First-principles data

PBE+D3(BJ) predicts that vanadium diselenide [P-3m1] (remark: not the ground state) has a density of states within about 0.2 eV of the Fermi level of 0.646 states/eV per atom, a mean Fermi velocity of 3.336 10⁵ m/s, a spin polarisation near the Fermi level of 0.27 % and a largest spin moment on one atom of 0.485 μB.

LDA predicts that ZrTeSe [P3m1] has a density of states within about 0.2 eV of the Fermi level of 0.275 states/eV per atom and a mean Fermi velocity of 4.507 10⁵ m/s.

LDA gives NbWSe3Te [P3m1] (+2.25% biaxial strain in the (0001) plane, other dimensions held) a density of states within about 0.2 eV of the Fermi level of 0.568 states/eV per atom.

PBE gives BiTaSe4 [Cmmm] a density of states within about 0.2 eV of the Fermi level of 0.219 states/eV per atom.

optB88-vdW predicts that HfZr2N3 [Immm] (+1% biaxial strain in the (100) plane) has a density of states within about 0.2 eV of the Fermi level of 0.326 states/eV per atom.

PBEsol predicts that CrFeCoAg [F-43m] has a density of states within about 0.2 eV of the Fermi level of 1.609 states/eV per atom, a mean Fermi velocity of 1.372 10⁵ m/s, a spin polarisation near the Fermi level of 24.81 % and a largest spin moment on one atom of 2.807 μB.

PW91 gives NbMo [R-3m] a density of states within about 0.2 eV of the Fermi level of 0.931 states/eV per atom and a mean Fermi velocity of 5.688 10⁵ m/s.

PBE gives nickel a density of states within about 0.2 eV of the Fermi level of 1.706 states/eV per atom, a mean Fermi velocity of 2.814 10⁵ m/s, a spin polarisation near the Fermi level of -79.73 %, a shear modulus (Hill average) of 96.75 GPa, a Young's modulus (Hill average) of 250.1 GPa and an elastic constant C11 of 281.0 GPa. Experimentally, Ni (Fm-3m) has a shear modulus of 76 GPa (electroformed), a Young's modulus of 207 GPa (fcc, average) and a C11 of 247 GPa (fcc).

LDA gives LaNiZn [P-62m] a density of states within about 0.2 eV of the Fermi level of 0.725 states/eV per atom.

PBEsol gives B2 LuAu (+2% biaxial strain in the (001) plane) (remark: doubtful: the k-mesh, or the interpolation on it, may be too coarse) a density of states within about 0.2 eV of the Fermi level of 0.494 states/eV per atom.

PBEsol predicts that K2FeCoSe4 [C2] (+2.4% biaxial strain in the (001) plane, other dimensions held) has a density of states within about 0.2 eV of the Fermi level of 0.488 states/eV per atom, a spin polarisation near the Fermi level of 89.26 % and a largest spin moment on one atom of 2.760 μB.

PBEsol gives Cr6RuRhN2 [P4/mmm] a density of states within about 0.2 eV of the Fermi level of 1.305 states/eV per atom.

PBEsol predicts that TaNb2WC4 [Pmm2] (+3% biaxial strain in the (001) plane) has a density of states within about 0.2 eV of the Fermi level of 0.685 states/eV per atom, an energy relative to the unstrained cell of 40.86 meV/atom and a mean in-plane stress, positive in tension of 18.99 GPa.

LAK predicts that Ni3Cu3Sb2 [Pmm2] has a density of states within about 0.2 eV of the Fermi level of 0.505 states/eV per atom.

LDA predicts that B2 TiCo [Pm-3m] (-1.5% uniaxial strain along [111]) (remark: doubtful) has a density of states within about 0.2 eV of the Fermi level of 1.295 states/eV per atom, a mean Fermi velocity of 3.392 10⁵ m/s, an energy relative to the unstrained cell of 1.490 meV/atom and a uniaxial stress, positive in tension of -2.683 GPa.

PBEsol gives Re3Co3Pt2 [P-6m2] a density of states within about 0.2 eV of the Fermi level of 0.971 states/eV per atom, a spin polarisation near the Fermi level of -22.79 % and a largest spin moment on one atom of 0.845 μB.

TPSS gives Hf2ZrCr2N5 [R3m] (+1.5% biaxial strain in the (0001) plane, other dimensions held) a density of states within about 0.2 eV of the Fermi level of 0.261 states/eV per atom, a spin polarisation near the Fermi level of -31.84 % and a largest spin moment on one atom of 2.488 μB.

PBE predicts that TaTiSi4 [Amm2] (on the lattice of ZrTiSi4) has a density of states within about 0.2 eV of the Fermi level of 0.481 states/eV per atom.

WC gives Pt2Ni2SiGe3 [Pm] (+3% biaxial strain in the (001) plane) a density of states within about 0.2 eV of the Fermi level of 0.305 states/eV per atom.

PBE gives Mn2NiO3 [P-3m1] a density of states within about 0.2 eV of the Fermi level of 1.084 states/eV per atom, a spin polarisation near the Fermi level of -31.72 % and a largest spin moment on one atom of 3.994 μB.

r²SCAN+rVV10 gives Ba2Au2CS [P-6m2] (on the lattice of Ba2Ag2CS) a density of states within about 0.2 eV of the Fermi level of 0.171 states/eV per atom.

LDA predicts that La2FeAlO6 [P4/mmm] has a density of states within about 0.2 eV of the Fermi level of 0.263 states/eV per atom and a spin polarisation near the Fermi level of -56.76 %.

PBEsol predicts that tungsten digermanide [I4/mmm] (at 3 GPa) has a density of states within about 0.2 eV of the Fermi level of 0.271 states/eV per atom and a mean Fermi velocity of 4.679 10⁵ m/s.

LDA predicts that YTiGe [P4/nmm] (+2.4% biaxial strain in the (001) plane, other dimensions held) has a density of states within about 0.2 eV of the Fermi level of 1.096 states/eV per atom.